1. Ta4Mo, (001)-oriented film, about 8 Å thick ({100} on the underlying cubic axes), with Nb for the outermost Ta: DFT-HSE06 DOS near EF (about ±0.2 eV) 0.905 states/eV per atom
2. Fe10CoPd (C2/m, monoclinic): EAM (force field) incompressibility 177 GPa